amorphous Hf63Al37 oxide was studied in r2SCAN+rVV10 (remark: a learned potential made the glass; this method failed its lab check; its conductivities tend to be low), where its Allen-Feldman thermal conductivity at 300 K equals 0.867 W m⁻¹ K⁻¹ and its thermal diffusivity D at T = 300 K equals 0.339 mm²/s. Within r2SCAN+rVV10, melt-quenched amorphous Ag0.21Ge0.09As0.23Se0.47 (remark: a learned potential made the glass; this method failed its lab check; its conductivities tend to be low) is found to have an Allen-Feldman thermal conductivity at 300 K of 0.189 W m⁻¹ K⁻¹ and a thermal diffusivity D at T = 300 K of 0.118 mm²/s. Within r2SCAN+rVV10, melt-quenched amorphous C-H-Si (16 at.% H and 6 at.% Si, balance C, density 2.163 g/cm³) (remark: a learned potential made the glass; this method failed its lab check; its conductivities tend to be low) is found to have an Allen-Feldman thermal conductivity at 300 K of 1.31 W m⁻¹ K⁻¹ and a thermal diffusivity D at T = 300 K of 0.740 mm²/s. Within r2SCAN+rVV10, amorphous 46HfO2-36SiO2-18ZrO2 (mol%) (remark: a learned potential made the glass; this method failed its lab check; its conductivities tend to be low) is found to have an Allen-Feldman thermal conductivity at 300 K of 0.684 W m⁻¹ K⁻¹ and a thermal diffusivity D at T = 300 K of 0.304 mm²/s. Within r2SCAN+rVV10, amorphous C63H20Si10N7 at 2.733 g/cm³ (remark: a learned potential made the glass; the glass is under strong stress; this method failed its lab check; its conductivities tend to be low) is found to have an Allen-Feldman thermal conductivity at 300 K of 1.44 W m⁻¹ K⁻¹ and a thermal diffusivity D at T = 300 K of 0.701 mm²/s. melt-quenched amorphous Ga0.11Ge0.31Te0.1Se0.48 was studied in r2SCAN+rVV10 (remark: a learned potential made the glass; this method failed its lab check; its conductivities tend to be low), where its Allen-Feldman thermal conductivity at 300 K equals 0.178 W m⁻¹ K⁻¹ and its thermal diffusivity D at T = 300 K equals 0.128 mm²/s. amorphous Ge34Sb12Te54 was studied in r2SCAN+rVV10 (remark: a learned potential made the glass; this method failed its lab check; its conductivities tend to be low), where its Allen-Feldman thermal conductivity at 300 K equals 0.162 W m⁻¹ K⁻¹ and its thermal diffusivity D at T = 300 K equals 0.129 mm²/s. melt-quenched amorphous SiAlOxNy (Si:Al = 95:5, O:N = 76:24) was studied in r2SCAN+rVV10 (remark: a learned potential made the glass; this method failed its lab check; its conductivities tend to be low), where its Allen-Feldman thermal conductivity at 300 K equals 1.00 W m⁻¹ K⁻¹ and its thermal diffusivity D at T = 300 K equals 0.555 mm²/s. melt-quenched amorphous In0.78Ga0.17Sn0.05O1.52 was studied in r2SCAN+rVV10 (remark: a learned potential made the glass; this method failed its lab check; its conductivities tend to be low), where its Allen-Feldman thermal conductivity at 300 K equals 0.803 W m⁻¹ K⁻¹ and its thermal diffusivity D at T = 300 K equals 0.320 mm²/s. melt-quenched amorphous SiAlOxNy (Si:Al = 93:7, O:N = 39:61) was studied in r2SCAN+rVV10 (remark: a learned potential made the glass; this method failed its lab check; its conductivities tend to be low), where its Allen-Feldman thermal conductivity at 300 K equals 1.23 W m⁻¹ K⁻¹ and its thermal diffusivity D at T = 300 K equals 0.610 mm²/s. melt-quenched amorphous Ta0.54Si0.18Hf0.17Al0.11O2.215 was studied in r2SCAN+rVV10 (remark: a learned potential made the glass; this method failed its lab check; its conductivities tend to be low), where its Allen-Feldman thermal conductivity at 300 K equals 0.640 W m⁻¹ K⁻¹ and its thermal diffusivity D at T = 300 K equals 0.297 mm²/s. Within r2SCAN+rVV10, melt-quenched amorphous Zr0.51Pb0.49O1.51 (remark: a learned potential made the glass; this method failed its lab check; its conductivities tend to be low) is found to have an Allen-Feldman thermal conductivity at 300 K of 0.522 W m⁻¹ K⁻¹ and a thermal diffusivity D at T = 300 K of 0.263 mm²/s. Within r2SCAN+rVV10, melt-quenched amorphous Ta0.8Al0.12Nb0.08O2.38 (remark: a learned potential made the glass; this method failed its lab check; its conductivities tend to be low) is found to have an Allen-Feldman thermal conductivity at 300 K of 0.666 W m⁻¹ K⁻¹ and a thermal diffusivity D at T = 300 K of 0.306 mm²/s. Within r2SCAN+rVV10, amorphous Si60Al40 oxynitride with 32% N (remark: a learned potential made the glass; this method failed its lab check; its conductivities tend to be low) is found to have an Allen-Feldman thermal conductivity at 300 K of 1.18 W m⁻¹ K⁻¹ and a thermal diffusivity D at T = 300 K of 0.563 mm²/s. amorphous Ta56Nb30Ge14 oxide was studied in r2SCAN+rVV10 (remark: a learned potential made the glass; this method failed its lab check; its conductivities tend to be low), where its Allen-Feldman thermal conductivity at 300 K equals 0.707 W m⁻¹ K⁻¹ and its thermal diffusivity D at T = 300 K equals 0.331 mm²/s. Within r2SCAN+rVV10, melt-quenched amorphous SiCaOxNy (Si:Ca = 93:7, O:N = 49:51) (remark: a learned potential made the glass; this method failed its lab check; its conductivities tend to be low) is found to have an Allen-Feldman thermal conductivity at 300 K of 1.06 W m⁻¹ K⁻¹ and a thermal diffusivity D at T = 300 K of 0.556 mm²/s. melt-quenched amorphous SiMgOxNy (Si:Mg = 69:31, O:N = 50:50) was studied in r2SCAN+rVV10 (remark: a learned potential made the glass; this method failed its lab check; its conductivities tend to be low), where its Allen-Feldman thermal conductivity at 300 K equals 1.17 W m⁻¹ K⁻¹ and its thermal diffusivity D at T = 300 K equals 0.547 mm²/s. amorphous Sb50S50 was studied in r2SCAN+rVV10 (remark: a learned potential made the glass; this method failed its lab check; its conductivities tend to be low), where its Allen-Feldman thermal conductivity at 300 K equals 0.185 W m⁻¹ K⁻¹ and its thermal diffusivity D at T = 300 K equals 0.136 mm²/s. melt-quenched amorphous Ag0.15Ge0.15Sb0.2Se0.5 was studied in r2SCAN+rVV10 (remark: a learned potential made the glass; this method failed its lab check; its conductivities tend to be low), where its Allen-Feldman thermal conductivity at 300 K equals 0.182 W m⁻¹ K⁻¹ and its thermal diffusivity D at T = 300 K equals 0.122 mm²/s. amorphous Si66Mg20Ge14 oxide was studied in r2SCAN+rVV10 (remark: a learned potential made the glass; the cells have voids; this method failed its lab check; its conductivities tend to be low), where its Allen-Feldman thermal conductivity at 300 K equals 0.855 W m⁻¹ K⁻¹ and its thermal diffusivity D at T = 300 K equals 0.462 mm²/s. Within r2SCAN+rVV10, melt-quenched amorphous Si0.52La0.25Zr0.23O1.875 (remark: a learned potential made the glass; this method failed its lab check; its conductivities tend to be low) is found to have an Allen-Feldman thermal conductivity at 300 K of 0.673 W m⁻¹ K⁻¹ and a thermal diffusivity D at T = 300 K of 0.330 mm²/s. Within r2SCAN+rVV10, melt-quenched amorphous Hf0.42Si0.34Al0.24O1.88 (remark: a learned potential made the glass; this method failed its lab check; its conductivities tend to be low) is found to have an Allen-Feldman thermal conductivity at 300 K of 0.706 W m⁻¹ K⁻¹ and a thermal diffusivity D at T = 300 K of 0.321 mm²/s. Within r2SCAN+rVV10, melt-quenched amorphous Ge0.26As0.15Se0.59 (remark: a learned potential made the glass; this method failed its lab check; its conductivities tend to be low) is found to have an Allen-Feldman thermal conductivity at 300 K of 0.151 W m⁻¹ K⁻¹ and a thermal diffusivity D at T = 300 K of 0.115 mm²/s. Within r2SCAN+rVV10, melt-quenched amorphous In0.77Sn0.17Ga0.06O1.59 (remark: a learned potential made the glass; this method failed its lab check; its conductivities tend to be low) is found to have an Allen-Feldman thermal conductivity at 300 K of 0.799 W m⁻¹ K⁻¹ and a thermal diffusivity D at T = 300 K of 0.321 mm²/s. melt-quenched amorphous Ta0.78Nb0.12Hf0.1O2.45 was studied in r2SCAN+rVV10 (remark: a learned potential made the glass; this method failed its lab check; its conductivities tend to be low), where its Allen-Feldman thermal conductivity at 300 K equals 0.673 W m⁻¹ K⁻¹ and its thermal diffusivity D at T = 300 K equals 0.309 mm²/s. melt-quenched amorphous In0.12Te0.71Se0.06S0.11 was studied in r2SCAN+rVV10 (remark: a learned potential made the glass; the alloy has partly unmixed; this method failed its lab check; its conductivities tend to be low), where its Allen-Feldman thermal conductivity at 300 K equals 0.145 W m⁻¹ K⁻¹ and its thermal diffusivity D at T = 300 K equals 0.121 mm²/s. Within r2SCAN+rVV10, melt-quenched amorphous Al–Mg–O (28.6 at.% Al, 14.3 at.% Mg and 57.1 at.% O) (remark: a learned potential made the glass; this method failed its lab check; its conductivities tend to be low) is found to have an Allen-Feldman thermal conductivity at 300 K of 1.50 W m⁻¹ K⁻¹ and a thermal diffusivity D at T = 300 K of 0.605 mm²/s. Within r2SCAN+rVV10, melt-quenched amorphous Ge0.15Te0.15S0.7 (remark: a learned potential made the glass; this method failed its lab check; its conductivities tend to be low) is found to have an Allen-Feldman thermal conductivity at 300 K of 0.154 W m⁻¹ K⁻¹ and a thermal diffusivity D at T = 300 K of 0.117 mm²/s. melt-quenched amorphous Ta0.58Nb0.28Hf0.14O2.43 was studied in r2SCAN+rVV10 (remark: a learned potential made the glass; this method failed its lab check; its conductivities tend to be low), where its Allen-Feldman thermal conductivity at 300 K equals 0.677 W m⁻¹ K⁻¹ and its thermal diffusivity D at T = 300 K equals 0.311 mm²/s. amorphous In57Ga33Zn10 oxide was studied in r2SCAN+rVV10 (remark: a learned potential made the glass; this method failed its lab check; its conductivities tend to be low), where its Allen-Feldman thermal conductivity at 300 K equals 0.768 W m⁻¹ K⁻¹ and its thermal diffusivity D at T = 300 K equals 0.305 mm²/s. amorphous Sb22Te78 was studied in r2SCAN+rVV10 (remark: a learned potential made the glass; this method failed its lab check; its conductivities tend to be low), where its Allen-Feldman thermal conductivity at 300 K equals 0.161 W m⁻¹ K⁻¹ and its thermal diffusivity D at T = 300 K equals 0.141 mm²/s. Within r2SCAN+rVV10, amorphous As11Ge11Se62Te16 (remark: a learned potential made the glass; this method failed its lab check; its conductivities tend to be low) is found to have an Allen-Feldman thermal conductivity at 300 K of 0.136 W m⁻¹ K⁻¹ and a thermal diffusivity D at T = 300 K of 0.108 mm²/s.